Calculated properties

At the GGA-PBEsol level, Ti6InGa in P-6m2 (remark: without LO-TO splitting) shows a top zone-centre optical mode of 276 cm^-1.

According to GGA-PBEsol, ordered MgGeP0.5As0.5Bi in C2, monoclinic has a bulk modulus K of 44 GPa.

At the HSE level, CdLaHg4 in P4/mmm, tetragonal (on the lattice of Mg4LaCd) shows a DOS near EF (about ±0.2 eV) of 0.408 states/eV per atom.

At the DFT-LDA level, SiGeS4 in I41/a shows a lowest ω_opt(Γ) (< 0 if imaginary) of 48.04 cm^-1.

At the GGA-PBEsol level, In2Ga4AlP7 in Imm2 (+2% uniaxial strain along [100]) (remark: doubtful) shows a static k value of 13.0.

At the r2SCAN+rVV10 level, Ag2LaSrSb2 in P-3m1, trigonal shows a DOS near EF (about ±0.2 eV) of 0.354 states/eV per atom.

According to HSE, K2Sn2Se5O in P1 has a computed minimum direct band gap of 2.362 eV.

According to GGA-PBEsol, TlAl2Ir3Mn3Ta3 in Imm2, orthorhombic (-1.5% biaxial strain in the (001) plane) has a computed energy band gap of 0.00 eV.

At the HSE level, ZrY2N3 in P-3m1, trigonal (at 12 GPa) (remark: without LO-TO splitting) shows a top zone-centre optical mode of 559 cm^-1.

At the HSE level, 2-manganese tetraphosphide (-1% biaxial strain in the (010) plane) shows a computed energy band gap of 1.60 eV. When unstrained MnP4 (monoclinic 8-layer (8L), C2/c) is measured, the band gap is 0.28 eV (single crystal, thermal gap, twice the resistivity activation energy, resistivity vs temperature).

According to BEEF-vdW, PbMgNa2Se4 in I-4, tetragonal (at 1 GPa) has a volume of 30.3 Å^3/atom.

According to mBEEF, ordered Sc2Se2Te0.5S0.5 in C2/m, monoclinic has an effective mass of electrons of 0.57 m_e.

According to r²SCAN, Zr2NiGe in P21/m has a volume of 17.9 Å^3/atom.

At the GFN1-xTB (tight binding) level, GeSiC in Imm2, orthorhombic (-3% uniaxial strain along [100]) shows a volume of 15.2 Å^3/atom.

According to SevenNet-l3i5+D3(BJ) (machine-learned potential), MgZnHfO4 in Cm has an isotropic shear modulus μ (Hill approximation) of 49.04 GPa, a polycrystalline Young's modulus (Hill) of 132.3 GPa, a highest phonon frequency at q = 0 for the cell used in the calculation of 720.6 cm^-1, a mixing enthalpy with respect to C2/m Zn2HfO4 and C2/m Mg2HfO4 of 5.843 meV per atom, a Poisson's ratio (Voigt–Reuss–Hill average) of 0.349 and an aggregate compressional wave velocity VP of 5.899 km/s.

At the MACE-MPA-0+D3(BJ) (machine-learned potential) level, ordered KCaSb0.5As0.5 in P4mm, tetragonal (remark: without LO-TO splitting) shows a top zone-centre optical mode of 210 cm^-1.

According to GGA-PBEsol, Pd2Cu3 in C2/m has a lowest ω_opt(Γ) (< 0 if imaginary) of 138.5 cm^-1, an electron-phonon coupling strength λ of 0.086 and an electron MFP at 300 K of 40.96 nm.

At the TASK level, GaCd2LiO4 in I-42m, tetragonal shows an effective mass of electrons of 0.32 m_e.

At the vdW-DF2 level, ScZnAg2 in P4mm shows a ΔEf of -0.20 eV per atom.

At the GGA-PBEsol level, ScSbO4 in P21/c shows an effective mass of electrons of 0.45 m_e.

At the GGA-PBEsol level, Al2GaN3 in Imm2, orthorhombic (-2% biaxial strain in the (001) plane) shows a lowest ω_opt(Γ) (< 0 if imaginary) of 202.7 cm^-1, an average lattice thermal conductivity at 300 K of 118.3 W/m-K and a directionally averaged lattice thermal conductivity at 300 K without isotope scattering of 124.4 W/m-K.

At the PBEsol on HSE06 bands + spin-orbit coupling level, ordered Sn0.25Si0.75 in P-4m2, tetragonal (-1.5% uniaxial strain along [100]) (remark: doubtful) shows an isotropically averaged electron mobility μe at 300 K of 1894 cm² V⁻¹ s⁻¹, an electron mobility along the stress direction at 300 K of 1307 cm² V⁻¹ s⁻¹, an average μe perpendicular to the stress direction at T = 300 K of 2187 cm² V⁻¹ s⁻¹, a hole mobility at 300 K averaged over x, y and z of 2418 cm² V⁻¹ s⁻¹, a longitudinal hole mobility μh (along the stress, T = 300 K) of 4719 cm² V⁻¹ s⁻¹ and a 300 K mobility of holes averaged over directions perpendicular to the stress of 1267 cm² V⁻¹ s⁻¹.

At the optB88-vdW level, Pb3SnSTe3 in Pmm2, orthorhombic (remark: doubtful: it includes the strain energy of another functional's geometry) shows a ΔEf of -0.43 eV per atom.

According to DFT-LDA, Ni2Y2Mg in Immm, orthorhombic (at 1.5 GPa) has a volume of 18.2 Å^3/atom.

According to HSEsol, Hf2H4SeS3 in Cm, monoclinic (remark: doubtful: it includes the strain energy of another functional's geometry) has a mixing enthalpy with respect to C2/m HfH2Se2 and C2/m HfH2S2 of 0.804 meV per atom.

According to r²SCAN, Ga2ZrLuLa in I-4m2, tetragonal (at 4 GPa) has a volume change of -5.085 %.

At the r²SCAN level, HfTaNbMo3 in Cmm2 shows a ΔEf of -0.01 eV per atom.

According to DFT-LDA, WTa2N3 in Cm, monoclinic has a DOS near EF (about ±0.2 eV) of 0.333 states/eV per atom.

According to DFT-LDA, InZr3B in Pm-3m, cubic has a volume of 19.3 Å^3/atom.

At the HSE level, AlCd2AgSe4 in I-4, tetragonal (at 2 GPa) shows a computed energy band gap of 1.82 eV.

According to GGA-PBEsol, chalcopyrite zinc tin phosphide in I-42d, tetragonal (+1.6% biaxial strain in the (100) plane) (remark: without LO-TO splitting) has a top zone-centre optical mode of 342 cm^-1.

According to GFN1-xTB (tight binding), Al7N2P5 in R3m has a volume of 19.1 Å^3/atom.